crystal	symmetry	method	remark	result
BaSnAs2	I-42d	HSE06	-	calculated least direct gap 0.91 eV
ScNi$_{2}$Sr$_{2}$O$_{4}$Cl$_{2}$F	Cmcm	HSE06	-	calculated least direct gap 4.51 eV
PrAgTe2	P-421m	HSE06	4f levels left out	calculated least direct gap 1.51 eV
aluminum monotelluride (AlTe)	R$\bar{3}$m	HSE06	-	calculated least direct gap 2.27 eV; calculated band gap with spin-orbit coupling 1.36 eV
BiCsO$_{2}$	C2/c	HSE06	-	calculated least direct gap 3.40 eV; calculated band gap with spin-orbit coupling 3.32 eV
NbMgBiO$_{6}$	P$\bar{4}$2$_{1}$m	HSE06	-	calculated least direct gap 1.82 eV; calculated band gap with spin-orbit coupling 1.86 eV
MgCaSrSi$_{2}$O$_{7}$	Cmm2	HSE06	-	calculated least direct gap 6.59 eV
CaHg$_{2}$Cd$_{2}$O$_{5}$HCl	R$\bar{3}$m	HSE06+D3	-	calculated least direct gap 2.56 eV; calculated band gap with spin-orbit coupling 2.55 eV; density 6.78 g/cm³; energy above competing phases 30 meV/atom
Ac$_{2}$LiNaO$_{2}$Te$_{2}$	P4/nmm	HSE06	-	calculated least direct gap 3.03 eV; calculated band gap with spin-orbit coupling 2.67 eV
LiCuSi2B12	C2/m	HSE06	-	calculated least direct gap 2.39 eV
Sr$_{4}$GeTe$_{2}$	Pnma	HSE06	-	calculated least direct gap 0.25 eV; calculated band gap with spin-orbit coupling 0.26 eV
GaBeCdLiO$_{4}$	Pc	HSE06	-	calculated least direct gap 4.10 eV
In3GaN4	I-42m	HSE06+D3	-	calculated least direct gap 1.07 eV; calculated band gap with spin-orbit coupling 1.06 eV; density 6.98 g/cm³; energy above competing phases 41 meV/atom
Ca$_{2}$Ba$_{3}$As$_{3}$	P6$_{3}$/mcm	HSE06	-	calculated least direct gap 0.55 eV
Tl10Sr12O17	C2/m	HSE06	-	calculated least direct gap 2.95 eV; density 7.05 g/cm³
Na3Y4AgSe6S2	R-3m	HSE06	-	calculated least direct gap 2.92 eV; calculated band gap with spin-orbit coupling 2.56 eV